Calculations on AlB3N4 (space group #215) with DFT (PBEsol) yield a volume per atom of 7.0 A^3/atom. With DFT-LDA, we obtain for the magnesium zinc selenide Mg4ZnSe5 (space group #160) (uniaxial strain ∥ [1-100]: +3%, transverse dimensions constant) a calculated minimum direct band gap of 1.576 eV. With r2SCAN+rVV10, we obtain for Mg2Hg2SeTe3 (space group P-4m2) a hole effective mass mh* harmonically averaged over directions of 0.255 m0. With DFT (r2SCAN), we obtain for RbClF2 (space group #166) (at the lattice parameters of KClF2) an average nearest-neighbour interatomic distance of 2.061 Å and a mean distance between the rubidium site and the 6 closest atoms of 2.679 Å. With DFT (r2SCAN), we obtain for AgHg2InSe2S2 (space group #8) a formation enthalpy of -0.37 eV per atom. With DFT (r2SCAN), we obtain for the Sr-Eu-Al compound Sr2EuAl (space group #99) a volume per atom of 40.1 A^3/atom. With PET-OMat-S (machine-learned potential), we obtain for GaAl2BN4 (space group #82) (pressure: 9 GPa) a volume per atom of 9.2 A^3/atom. Calculations on CdZn3S3Se (space group #160) (shear strain of +3% between the [0001] and [11-20] directions) with DFT (r2SCAN) yield a lowest zone-centre optic mode frequency (negative when imaginary) of 40.80 cm⁻¹. Calculations on GePtO4 (space group P2/m) with AM05 yield a formation enthalpy of -1.08 eV per atom. With r2SCAN+rVV10, we obtain for HfTiSe2Te2 (space group #156) (at the lattice parameters of HfZrSe2Te2) an average nearest-neighbour interatomic distance of 2.706 Å and a mean distance between the titanium site and the 6 closest atoms of 2.710 Å. With DFT (PBEsol), we obtain for the calcium magnesium copper arsenide Ca3Mg2Cu2As4 (space group #164) (remark: without LO-TO splitting) a highest Γ-point phonon frequency of 303 cm⁻¹. Calculations on FePt2Ni (space group P4/mmm) with SevenNet-l3i5 (machine-learned potential) yield a lowest zone-centre optic mode frequency (negative when imaginary) of 79.14 cm⁻¹. Calculations on HfZrTiSe6 (space group P312) with BEEF-vdW yield a lowest zone-centre optic mode frequency (negative when imaginary) of 52.81 cm⁻¹. With rigid-ion Morse (force field), we obtain for scheelite-type zirconium germanate (biaxial ε∥ = -0.8%, (100) plane) a strain energy per atom of 1.950 meV atom⁻¹ and a ⟨σ∥⟩ (tension positive) of -3.771 GPa. Calculations on the tin lead oxide Sn5Pb3O12 (space group #1) with DFT (r2SCAN) (remark: doubtful) yield a hole effective mass mh* harmonically averaged over directions of 1.487 m0. Calculations on the Ti-Nb-Zr-Zn compound TiNbZr4Zn6 (space group #139) with hybrid DFT (HSE06) yield a calculated bandgap of 0.00 eV. Calculations on the gallium aluminum nitride GaAl3N4 (space group #6) with CHGNet 0.3.0 (machine-learned potential) yield a volume per atom of 10.9 A^3/atom. Calculations on Cs2NaInBr2Cl4 (space group #139) with r2SCAN+D3(BJ) yield a volume per atom of 30.6 A^3/atom. Calculations on the strontium calcium nickel silicide Sr2CaNi3Si6 (space group #12) with MACE-MPA-0 (machine-learned potential) yield a formation enthalpy of -0.56 eV per atom. With DFT-LDA, we obtain for Zr2CuSn (space group P4/mmm) a calculated bandgap of 0.00 eV. Calculations on the iridium nickel silicide IrNiSi2 (space group #25) with PET-OMat-S (machine-learned potential) yield a volume per atom of 12.8 A^3/atom. With r2SCAN+SOC, we obtain for the Ta-Pt-In compound Ta2Pt2In (space group #139) a calculated bandgap of 0.00 eV. Calculations on the silver zinc selenide Ag2ZnSe4 (space group #88) (at the lattice parameters of Ag2CdSe4) with HSE12 yield a calculated bandgap of 0.00 eV. Calculations on the Fe-Pd-Zn compound Fe2Pd3Zn (space group #123) with DFT (PBEsol) (remark: without LO-TO splitting) yield a highest Γ-point phonon frequency of 254 cm⁻¹.